Computed values

We ran r2SCAN+D3(BJ) on a 2D sheet of monoclinic Mo2SSe2Te (Cm) (2L) and found that its electron effective mass m* is 0.57 m₀.